BaCu2O3 (Cmmm, no. 65), (001)-plane biaxial strain: -1% by SevenNet-0 (machine-learned potential) -> average volume per atom 15.3 Å³/atom
BaSrZr2O6 (Imm2, no. 44), uniaxial [100] strain of -2% by DFT-r2SCAN -> longest O bond length in the first coordination shell 2.119 Å, average lateral strain 0.500 %
iodine pentafluoride (IF5) (Cmc21, no. 36), at p = 2 GPa by HSE06+D3 -> longest I bond length in the first coordination shell 1.922 Å, ΔV/V0 -12.26 %
Pt2Fe5Pd3 (P2/m), on the lattice of Mn2Fe5Pd3 by DFT-PBEsol -> nearest-neighbor distance averaged over all atoms 2.567 Å, average Pt-site bond length (12 nearest neighbors) 2.587 Å
Pt2Ga5 (R-3m, no. 166) by BEEF-vdW -> electronic density of states near the Fermi level (within about 0.2 eV) 0.352 states/eV per atom
CaGeAs2 (I-42d) by DFT-PBEsol -> formation energy -0.47 eV/atom
BaHfSe3 (Amm2, no. 38) by DFT (LDA) -> median photon energy of the optical transitions 2.930 eV
SrYAuSe3 (Cmcm, no. 63) by PET-OMAD-S (machine-learned potential) (remark: without LO-TO splitting) -> maximum zone-center phonon frequency (no LO-TO splitting) 188 1/cm